According to r2SCAN+rVV10, the reaction Ru(tmm)(CO)3 → C7H5O3Ru* + H* (by C-H scission, on the surface's metal atoms; Ru(tmm)(CO)3 = tricarbonyl(trimethylenemethane)ruthenium) at a full inhibitor layer of aniline (bound by aniline → C6H6N* + ½ H2; 4.0 per nm²) on (2×2) oxygen-covered Ru(0001) surface (¼ ML in threefold hcp sites) (A = 1.76 nm² per cell) (remark: an unconfirmed saddle; includes a rearrangement of the surface; the inhibitors move aside, over an unknown barrier) has a Bader charge of the reacting Ru atom at the transition state of 0.16 e, a Bader charge of the reacting C atom at the transition state of -0.31 e and a Bader charge of the reacting H atom at the transition state of -0.06 e.